formula	symmetry	system	method	remark	result
Mg2TlAl	F-43m	-	r²SCAN	-	DOS near E_F (about ±0.2 eV) 0.405 states/eV per atom
orthorhombic PtCoSi2	Pmc21, #26	+0.75% biaxial strain in the (001) plane	GGA-PBEsol	-	DOS near E_F (about ±0.2 eV) 0.211 states/eV per atom; energy difference ΔE with respect to the unstrained lattice 1.269 meV atom⁻¹; mean in-plane stress σ_∥ (positive = tensile) 2.357 GPa
Fe2CoPd	Pmmm	-	GGA-PBEsol	-	DOS near E_F (about ±0.2 eV) 1.023 states/eV per atom; mean magnitude of the group velocity on the Fermi surface 2.764 10⁵ m/s; degree of spin polarisation around E_F -69.87 %; largest on-site spin moment 2.724 Bohr magnetons
CoNiGeSi	Pmm2	-	MS2	-	DOS near E_F (about ±0.2 eV) 0.498 states/eV per atom; mean magnitude of the group velocity on the Fermi surface 3.499 10⁵ m/s
Nb2CAl MAX phase	P63/mmc	-	r²SCAN	-	DOS near E_F (about ±0.2 eV) 0.373 states/eV per atom
Rb2Cu3S4	Fmmm	-	AM05	-	DOS near E_F (about ±0.2 eV) 0.873 states/eV per atom
orthorhombic CSi7	Amm2, #38	+0.5% uniaxial strain along [010]	AM05	-	DOS near E_F (about ±0.2 eV) 0.106 states/eV per atom
Mo2Ru5Co	Amm2	+2% biaxial strain in the (010) plane	LAK	-	DOS near E_F (about ±0.2 eV) 0.822 states/eV per atom; energy difference ΔE with respect to the unstrained lattice 18.26 meV atom⁻¹; mean in-plane stress σ_∥ (positive = tensile) 10.23 GPa
antiperovskite Co3ZnC	-	-	GGA-PBEsol	-	DOS near E_F (about ±0.2 eV) 0.826 states/eV per atom; degree of spin polarisation around E_F -53.71 %; largest on-site spin moment 0.364 Bohr magnetons
tetragonal NiRuSi2	P4/mmm, #123	at 1.5 GPa	r²SCAN	-	DOS near E_F (about ±0.2 eV) 0.287 states/eV per atom; mean magnitude of the group velocity on the Fermi surface 5.230 10⁵ m/s
orthorhombic LaSbN2I2	Pmm2, #25	-	vdW-DF	doubtful	DOS near E_F (about ±0.2 eV) 0.567 states/eV per atom
orthorhombic MgLa2Ge3Si3	Amm2, #38	on the lattice of La2AgGe3Si3	revPBE	-	DOS near E_F (about ±0.2 eV) 0.341 states/eV per atom